compound, system, functional, remark, ⁴⁷Ti quadrupolar coupling constant [MHz], EFG asymmetry parameter η
rutile titanium dioxide, "technetium substitutional on titanium, charge -1, spin 1, about D2h symmetry, nucleus: Ti with 6 O at 1.93 to 1.99 Å, 3.58 Å from the atom with the most spin, mean of 4 alike", HSE06 hybrid DFT, not checked against measurements, -20.8, 0.57